Simulation summary

HISS predicts that rhombohedral neodymium tin iodide (Nd₂SnI₂) (space group R-3m, #166) (remark: 4f levels left out) has a theoretical electronic band gap at the HISS level of 0.40 eV and an offset of the lowest direct gap above the band gap calculated with HISS of 0.42 eV. r2SCAN gives rhombohedral erbium gold aluminum germanide (ErAuAl₄Ge₂) (space group R-3m, #166) a volumetric mass density of 6.56 g/cm³, a decomposition energy ΔEd (compound minus competing phases) of -27 meV per atom and a Fermi-level density of states of 0.17 per eV per atom. HSE06 gives orthorhombic barium iron fluoride (BaFeF₄) (space group Cmc2₁, #36) a magnetization M of 0.00 μ_B/atom. r2SCAN predicts that tetragonal calcium cadmium nitride (Ca₂CdN₂) (space group I4/mmm, #139) has a ΔHf of -0.68 eV/atom.